First-principles data

According to r2SCAN with semicore states, an O atom (bonded to 2 Ga and 1 Zn at 1.84 to 1.96 Å) in amorphous gallium zinc oxide with an atomic Ga:Zn ratio of 1:1 (defect-free, quenched sample 6) (remark: such values missed their lab check; a learned potential made the glass) has a ¹⁷O quadrupolar coupling constant C_Q of 4.62 MHz. At the PBEsol ΔSCF on r2SCAN+rVV10 geometries level, a Cl atom (bonded to Mo; Cl-Mo 2.29 Å) of intact adsorbed MoCl5 on Ir(111) with one fcc-bound O atom per four top-layer Ir atoms (2×2 periodicity) (coverage 0.98 per nm²) (remark: its lab check passed, but had no case like this; may be in another magnetic state; at best metastable, as a reacted form is lower; a bond of the surface opens) shows a Cl 2p3/2 BE (vs. EF, one-point calibration to experiment) of 197.45 eV. According to HSE06 (relaxed in HSE06), O_i in a-In-Ga-Zn-O (In:Ga:Zn = 1:1:4) (remark: a learned potential made the glass; not checked against measurements; it may sooner change its charge at most sites; a lower hop is often missed) has a standard deviation over sites of the lowest single-hop barrier (charge 0, the O-O bond passes to another pair of O) of 0.34 eV. According to binary-encounter-Bethe (BEB) theory on G0W0 levels//ωB97X-D3(BJ), gaseous CHFBr2 (name: dibromofluoromethane) (remark: not checked against measurements) has a total EI cross section (100 eV) of 10.9 Å², a total EI cross section (200 eV) of 8.57 Å², a total EI cross section (500 eV) of 5.02 Å² and a total EI cross section (1000 eV) of 3.04 Å².